- LuHBr in #129: r2SCAN+rVV10 optical transmission window width above the lowest-energy plasmon 0.08 eV, width of the hyperbolic energy window 0.24 eV, chroma 11, L* 62, redness (a*) -10, yellowness (b*) 6
- KB₄N₄ in #187: r²SCAN optical transmission window width above the lowest-energy plasmon 3.54 eV, width of the hyperbolic energy window 0.95 eV, chroma 13, L* 46, redness (a*) 2, yellowness (b*) 13
- thorium dicarbide in #139: r²SCAN optical transmission window width above the lowest-energy plasmon 0.06 eV, width of the hyperbolic energy window 0.00 eV, chroma 27, L* 91, redness (a*) 3, yellowness (b*) 26
- PtAsS in #187: r²SCAN optical transmission window width above the lowest-energy plasmon 0.00 eV, width of the hyperbolic energy window 0.05 eV, chroma 8, L* 61, redness (a*) 7, yellowness (b*) -4
- LiPtAs in #216: r²SCAN optical transmission window width above the lowest-energy plasmon 0.00 eV, width of the hyperbolic energy window 0.00 eV, chroma 28, L* 87, redness (a*) 1, yellowness (b*) 28
- HfTiNCl₂ in #156: r2SCAN+rVV10 optical transmission window width above the lowest-energy plasmon 0.00 eV, width of the hyperbolic energy window 1.13 eV, chroma 13, L* 69, redness (a*) -4, yellowness (b*) 12
- LiN in #71: r²SCAN optical transmission window width above the lowest-energy plasmon 1.63 eV, width of the hyperbolic energy window 2.02 eV, chroma 4, L* 78, redness (a*) 3, yellowness (b*) -2
- KSrNb2O6 in P4/mmm: r²SCAN optical transmission window width above the lowest-energy plasmon 2.39 eV, width of the hyperbolic energy window 0.00 eV, chroma 24, L* 19, redness (a*) 0.00, yellowness (b*) -24
- BaBiI in #129: r²SCAN optical transmission window width above the lowest-energy plasmon 0.11 eV, width of the hyperbolic energy window 1.92 eV, chroma 41, L* 66, redness (a*) 32, yellowness (b*) 25
- Na₂CN in #160: r2SCAN+rVV10 optical transmission window width above the lowest-energy plasmon 5.77 eV, width of the hyperbolic energy window 0.54 eV, chroma 20, L* 68, redness (a*) -3, yellowness (b*) 19
- SrPtP in #194: r2SCAN+rVV10 optical transmission window width above the lowest-energy plasmon 0.00 eV, width of the hyperbolic energy window 1.03 eV, chroma 14, L* 81, redness (a*) -2, yellowness (b*) 13
- LiCu₂Si in #225: r²SCAN optical transmission window width above the lowest-energy plasmon 0.00 eV, width of the hyperbolic energy window 0.00 eV, chroma 45, L* 56, redness (a*) 40, yellowness (b*) -21